Computed values

compound  space group  case  method  remark  result
Au3Ag2Zn  Cmmm  -1.5% uniaxial strain along [100], other dimensions held  PET-MAD-S 1.6 (machine-learned potential)  -  strain energy 1.589 meV atom⁻¹; tension-positive uniaxial stress -2.014 GPa
NbSe₂Cl₂  -  2D sheet  DFT-HSE06  -  average electron effective mass 1.30 m₀
Al₄Pd₅Y  P4/mmm, no. 123  uniaxial [100] strain of +1.5%  r²SCAN+SOC  doubtful: the k-mesh, or the interpolation on it, may be too coarse  strain energy 1.283 meV atom⁻¹; tension-positive uniaxial stress 1.663 GPa
AuPrO₃  R3̄c, no. 167  -  DFT-PBEsol  -  cell volume per atom 13.3 Å³/atom